Au<sub>5</sub>Mn (C2/m, monoclinic) by PBEsol -> ΔE<sub>f</sub> -0.02 eV per atom
Y<sub>2</sub>S<sub>2</sub>Te (Immm, orthorhombic) by HSE06 -> ΔE<sub>f</sub> -2.14 eV per atom
Ni<sub>5</sub>Al<sub>4</sub>Ru (P3m1, trigonal) by HSE06 (remark: doubtful: it includes the strain energy of another functional's geometry) -> ΔE<sub>f</sub> -0.11 eV per atom
Pt<sub>2</sub>ZrNbS<sub>8</sub> (C2/m, monoclinic) by rVV10 -> ΔE<sub>f</sub> -0.93 eV per atom
ZnWSi<sub>2</sub> (I-4m2, tetragonal) by PBEsol -> ΔE<sub>f</sub> 0.19 eV per atom
Al2B2N3As (P3m1) by rev-vdW-DF2 -> ΔE<sub>f</sub> -0.37 eV per atom
PdCaPO<sub>6</sub> (P312, trigonal) by SevenNet-0 (machine-learned potential) -> ΔE<sub>f</sub> -1.60 eV per atom
CdCuAgSiS<sub>4</sub> (I-4, tetragonal) by BLYP -> ΔE<sub>f</sub> -0.52 eV per atom
ScY<sub>2</sub>LaP<sub>4</sub> (Imma, orthorhombic) by r2SCAN -> ΔE<sub>f</sub> -1.75 eV per atom
VRuLaSi<sub>2</sub> (I-4m2, tetragonal) by PET-OMat-S (machine-learned potential) -> ΔE<sub>f</sub> -0.64 eV per atom
Pb<sub>2</sub>Ru (P4/mmm, tetragonal) by MACE-MPA-0 (machine-learned potential) -> ΔE<sub>f</sub> 0.29 eV per atom
Zn<sub>4</sub>Se<sub>3</sub> (R-3m, rhombohedral) by BEEF-vdW (remark: doubtful: it includes the strain energy of another functional's geometry) -> ΔE<sub>f</sub> -0.21 eV per atom
CdSnO2 (Pmn21) by r2SCAN -> ΔE<sub>f</sub> -1.15 eV per atom
V<sub>2</sub>MgO<sub>4</sub> (Cmcm, orthorhombic), ferromagnetic configuration by PBEsol -> ΔE<sub>f</sub> -2.40 eV per atom
LiAg<sub>3</sub>La<sub>4</sub> (Pmm2, orthorhombic) by vdW-DF-cx (remark: doubtful: it includes the strain energy of another functional's geometry) -> ΔE<sub>f</sub> -0.09 eV per atom
In<sub>2</sub>AgH<sub>7</sub> (R-3m, rhombohedral) by SevenNet-0 (machine-learned potential) -> ΔE<sub>f</sub> 0.38 eV per atom
SiCl3At (Pmn21) by rev-vdW-DF2 -> ΔE<sub>f</sub> -1.09 eV per atom
PdAuIn (Imma) by SCAN+rVV10 (remark: doubtful: it includes the strain energy of another functional's geometry) -> ΔE<sub>f</sub> -0.34 eV per atom
SrIr4P3 (P4/mmm) by optB86b-vdW (remark: doubtful: it includes the strain energy of another functional's geometry) -> ΔE<sub>f</sub> -0.64 eV per atom
WNb<sub>3</sub>S<sub>6</sub> (R3, rhombohedral) by PBEsol -> ΔE<sub>f</sub> -0.96 eV per atom
HfNbVTe6 (P3m1) by MS-PBEl (remark: doubtful: it includes the strain energy of another functional's geometry) -> ΔE<sub>f</sub> -0.52 eV per atom
Ca3Sc2O6 (I4/mmm) by MACE-MPA-0+D3(BJ) (machine-learned potential) -> ΔE<sub>f</sub> -3.33 eV per atom
BaVO2H (P4/mmm) by GAM (remark: doubtful: it includes the strain energy of another functional's geometry) -> ΔE<sub>f</sub> -1.56 eV per atom
Ir2CoPtSi2 (P3m1) by HSE06 (remark: doubtful: it includes the strain energy of another functional's geometry) -> ΔE<sub>f</sub> -0.53 eV per atom
LuKO<sub>2</sub> (P6<sub>3</sub>/mmc, hexagonal) by WC (remark: doubtful: it includes the strain energy of another functional's geometry) -> ΔE<sub>f</sub> -2.81 eV per atom
BiCrSe<sub>2</sub> (R-3m, rhombohedral) by r2SCAN -> ΔE<sub>f</sub> -0.59 eV per atom
AuAgBr<sub>4</sub> (C2/m, monoclinic) by SOGGA11 (remark: doubtful: it includes the strain energy of another functional's geometry) -> ΔE<sub>f</sub> -0.05 eV per atom
SnLi<sub>2</sub>O<sub>3</sub> (Cmc2<sub>1</sub>, orthorhombic) by SevenNet-0+D3(BJ) (machine-learned potential) -> ΔE<sub>f</sub> -1.89 eV per atom
WOBr<sub>2</sub>I<sub>2</sub> (P1, triclinic) by HSE06 (remark: doubtful: it includes the strain energy of another functional's geometry) -> ΔE<sub>f</sub> -0.76 eV per atom
CoGe<sub>2</sub> (I4/mmm, tetragonal) by RPA@r2SCAN -> ΔE<sub>f</sub> 0.29 eV per atom
RhW<sub>4</sub>MoTa<sub>6</sub> (Imm2, orthorhombic) by HSE06 -> ΔE<sub>f</sub> -0.24 eV per atom
ordered CoGa<sub>0.8</sub>Al<sub>0.2</sub> (P4/mmm, tetragonal) by PET-OMat-S (machine-learned potential) -> ΔE<sub>f</sub> -0.34 eV per atom